compound, case, theory, remark, "In 1s binding energy shift without final-state effects, relative to the In average in the defect-free film [eV]", defect-induced initial-state shift in the In 1s binding energy of the same atom [eV]
underdense amorphous InGaZnO4 of density 5.24 g/cm³, "In atom (bonded to 5 O; to 6 O without the defect; 3.66 Å from the defect) at interstitial H (charge -1; as a hydroxyl; nearest metals Zn at 2.5 Å, In at 2.5 Å, In at 2.6 Å, Zn at 2.6 Å and In at 3.6 Å)", r2SCAN, "not checked against measurements; a learned potential made the glass; metals trap two of the electrons, and in HSE06 such forms are almost never as stable as charge +1; includes a lasting rearrangement of the glass; without the cell's charged background, about 0.2 eV higher per unit of positive charge; with the core hole its sign may differ", -0.18, 0.28